Calculated properties

compound, case, functional, remark, result
aqueous cleavage of the Hf-N bond of Hf(NH2)3-NHHf(NH2)3 (a cluster model of a nitrogen-rich nitride of Hf) by OH⁻, "microsolvated by 3 additional H2O, c(etchant) = 1 mol/L, bond hydrolysis", ωB97M-V/SMD//B3LYP-D4, "this method missed its lab check; includes the metal's uptake of water; the metal may hold too few waters; forms with a further bridge, which can be much lower, were left out", "Gibbs energy of the reactant complex relative to the separated reactants (25 °C) -268.4 kJ/mol; Gibbs energy of the transition state relative to the separated reactants (Hf-N breaks, 25 °C) -214.1 kJ/mol; Gibbs energy of the product complex relative to the separated reactants (25 °C) -292.0 kJ/mol"
the aqueous cleavage of the Si-N bond of Si(NH2)3-NH2 (a cluster model of silicon nitride) by HF with HCl, "3 further explicit waters, etchant at 1 mol/L, its parts already together, associative path", PBE0-D3(BJ)/SMD//B3LYP-D4, this method missed its lab check, "Gibbs energy of the reactant complex relative to the separated reactants (25 °C) -50.2 kJ/mol; Gibbs energy of the first transition state relative to the separated reactants (Si-F forms, 25 °C) -23.7 kJ/mol; Gibbs energy of the first intermediate relative to the separated reactants (adduct, 25 °C) -121.3 kJ/mol; Gibbs energy of the second intermediate relative to the separated reactants (adduct, 25 °C) -120.3 kJ/mol; Gibbs energy of the second transition state relative to the separated reactants (Si-N breaks, 25 °C) -80.1 kJ/mol; Gibbs energy of the product complex relative to the separated reactants (25 °C) -155.6 kJ/mol"
water-induced Si–Sn bond scission in aqueous SiH3-SnH3 (a molecular model of SiGeSn), "+3 explicit H2O, pure H2O, direct, no adduct", DLPNO-CCSD(T)/CBS//B3LYP-D4 plus ωB97M-V/SMD solvation, this method missed its lab check, "Gibbs energy of the reactant complex relative to the separated reactants (25 °C) 22.9 kJ/mol; Gibbs energy of the first transition state relative to the separated reactants (Si-O forms, Si-Sn breaks and H transfer, 25 °C) 84.9 kJ/mol; Gibbs energy of the intermediate relative to the separated reactants (with the bond broken and a new group on the center, 25 °C) 68.8 kJ/mol; Gibbs energy of the second transition state relative to the separated reactants (2 H transfers, 25 °C) 80.3 kJ/mol; Gibbs energy of the product complex relative to the separated reactants (25 °C) -28.2 kJ/mol"
Si–F bond scission via acid hydrolysis with H3O⁺(aq) in the post-halogen-etch silicon model cluster SiH(SiH3)2–F, "microsolvated by 3 extra waters, 1 mol/L etchant, associative route", ωB97M-V/SMD//B3LYP-D4, "this method missed its lab check; probably too high, as the hydronium must stay beside the bond", "Gibbs energy of the reactant complex relative to the separated reactants (25 °C) 34.1 kJ/mol; Gibbs energy of the intermediate relative to the separated reactants (adduct, 25 °C) 57.4 kJ/mol; Gibbs energy of the second transition state relative to the separated reactants (Si-F breaks and 2 H transfers, 25 °C) 87.1 kJ/mol; Gibbs energy of the product complex relative to the separated reactants (25 °C) 69.0 kJ/mol"
the aqueous cleavage of the Si-Si bond of SiH(OSiH3)2-SiH3 (a cluster model of silicon's native oxide) by OH⁻, "3 further explicit waters, etchant at 1 mol/L, associative path", ωB97M-V/SMD//B3LYP-D4, this method missed its lab check, "Gibbs energy of the reactant complex relative to the separated reactants (25 °C) 41.5 kJ/mol; Gibbs energy of the first intermediate relative to the separated reactants (adduct, 25 °C) -6.7 kJ/mol; Gibbs energy of the second transition state relative to the separated reactants (Si-Si breaks, 25 °C) 9.5 kJ/mol; Gibbs energy of the second intermediate relative to the separated reactants (with the bond broken and a new group on the center, 25 °C) -20.9 kJ/mol; Gibbs energy of the product complex relative to the separated reactants (25 °C) -137.9 kJ/mol"
"Si(SiH3)3-F + H2O (aqueous Si-F cleavage assisted by NH3, cluster model of halogen-etched Si)", "microsolvated by 3 extra waters, 1 mol/L etchant, associative route", r2SCAN-D4/SMD//B3LYP-D4, this method missed its lab check, "Gibbs energy of the reactant complex relative to the separated reactants (25 °C) 20.0 kJ/mol; Gibbs energy of the first transition state relative to the separated reactants (Si-O forms and H transfer, 25 °C) 20.5 kJ/mol; Gibbs energy of the intermediate relative to the separated reactants (adduct, 25 °C) 20.4 kJ/mol; Gibbs energy of the second transition state relative to the separated reactants (Si-F breaks, 25 °C) 29.3 kJ/mol; Gibbs energy of the product complex relative to the separated reactants (25 °C) -10.4 kJ/mol"
the aqueous oxidation of the Ge-Si bond of GeH2(SiH3)-SiH3 (a cluster model of SiGe) by H2O2 with F⁻, "3 further explicit waters, etchant at 1 mol/L, its parts already together, multistep oxidation", r2SCAN-D4/SMD//B3LYP-D4, this method missed its lab check, "Gibbs energy of the reactant complex relative to the separated reactants (25 °C) 26.4 kJ/mol; Gibbs energy of the first transition state relative to the separated reactants (Si-F forms, 25 °C) 45.9 kJ/mol; Gibbs energy of the first intermediate relative to the separated reactants (with the bond whole, 25 °C) 39.3 kJ/mol; Gibbs energy of the second transition state relative to the separated reactants (Ge-Si breaks, 25 °C) 58.0 kJ/mol; Gibbs energy of the second intermediate relative to the separated reactants (with the bond broken and nothing in its place, 25 °C) 53.6 kJ/mol; Gibbs energy of the third intermediate relative to the separated reactants (with the bond broken and nothing in its place, 25 °C) 50.8 kJ/mol"
aqueous-phase Si–O bond scission by HF + H3O⁺ in the SiO2 model cluster Si(OH)F2-OSiH3, "microsolvated by 3 additional H2O, c(preassociated etchant) = 1 mol/L, associative path", ωB97M-V/C-PCM//B3LYP-D4, this method missed its lab check, "Gibbs energy of the reactant complex relative to the separated reactants (25 °C) 32.9 kJ/mol; Gibbs energy of the first transition state relative to the separated reactants (Si-F forms and H transfer, 25 °C) 58.2 kJ/mol; Gibbs energy of the first intermediate relative to the separated reactants (adduct, 25 °C) 39.5 kJ/mol; Gibbs energy of the second transition state relative to the separated reactants (H transfer, 25 °C) 43.3 kJ/mol; Gibbs energy of the second intermediate relative to the separated reactants (adduct, 25 °C) 31.7 kJ/mol; Gibbs energy of the third transition state relative to the separated reactants (Si-O breaks, 25 °C) 35.2 kJ/mol"
aqueous cleavage of the Si-O bond of Si(OSiH3)2(OH)-OSiH3 (a cluster model of SiO2) by water (helped by acetic acid), "microsolvated by 3 extra waters, 1 mol/L etchant, associative route", LC-ωPBE-D3(BJ)/SMD//B3LYP-D4, this method missed its lab check, "Gibbs energy of the reactant complex relative to the separated reactants (25 °C) 14.7 kJ/mol; Gibbs energy of the first transition state relative to the separated reactants (Si-O forms, 25 °C) 63.6 kJ/mol; Gibbs energy of the intermediate relative to the separated reactants (adduct, 25 °C) 53.8 kJ/mol; Gibbs energy of the second transition state relative to the separated reactants (Si-O breaks and 2 H transfers, 25 °C) 81.1 kJ/mol; Gibbs energy of the product complex relative to the separated reactants (25 °C) 29.5 kJ/mol"
"Ga-P bond breaking by acid hydrolysis (H3O⁺, aqueous) in the GaCl2(H2O)-PH2 cluster model of GaP", "microsolvated by 3 additional H2O, c(etchant) = 1 mol/L, bond hydrolysis", ωB97M-V/C-PCM//B3LYP-D4, this method missed its lab check; includes the metal's uptake of water; the metal may hold too few waters, "Gibbs energy of the reactant complex relative to the separated reactants (25 °C) 33.7 kJ/mol; Gibbs energy of the first transition state relative to the separated reactants (H transfer, 25 °C) 57.4 kJ/mol; Gibbs energy of the intermediate relative to the separated reactants (with the bond whole and no new group other than water on the metal, 25 °C) 7.7 kJ/mol; Gibbs energy of the second transition state relative to the separated reactants (Ga-P breaks, 25 °C) 13.6 kJ/mol; Gibbs energy of the product complex relative to the separated reactants (25 °C) 8.8 kJ/mol"
rupture of the silicon–carbon bond of the low-k organosilicate model compound Si(OH)F2-CH3 by the F⁻ anion in an aqueous medium, "microsolvated by 3 extra waters, 1 mol/L etchant, associative route", PBE0-D3(BJ)/SMD//B3LYP-D4, this method missed its lab check, "Gibbs energy of the reactant complex relative to the separated reactants (25 °C) 18.3 kJ/mol; Gibbs energy of the first transition state relative to the separated reactants (Si-F forms, 25 °C) 30.8 kJ/mol; Gibbs energy of the intermediate relative to the separated reactants (adduct, 25 °C) 19.7 kJ/mol; Gibbs energy of the second transition state relative to the separated reactants (Si-O forms, Si-C breaks and H transfer, 25 °C) 153.3 kJ/mol; Gibbs energy of the product complex relative to the separated reactants (25 °C) -77.4 kJ/mol"
Si-O bond cleavage in Si(OH)3-OH by HF in aqueous solution, "microsolvated by 2 extra waters, 1 mol/L etchant, associative route", LC-ωPBE-D3(BJ)/SMD//B3LYP-D4, this method missed its lab check, "Gibbs energy of the reactant complex relative to the separated reactants (25 °C) 26.8 kJ/mol; Gibbs energy of the first transition state relative to the separated reactants (Si-F forms and 2 H transfers, 25 °C) 70.0 kJ/mol; Gibbs energy of the first intermediate relative to the separated reactants (adduct, 25 °C) 55.7 kJ/mol; Gibbs energy of the second intermediate relative to the separated reactants (adduct, 25 °C) 27.8 kJ/mol; Gibbs energy of the third transition state relative to the separated reactants (Si-O breaks, 25 °C) 31.7 kJ/mol; Gibbs energy of the product complex relative to the separated reactants (25 °C) 4.1 kJ/mol"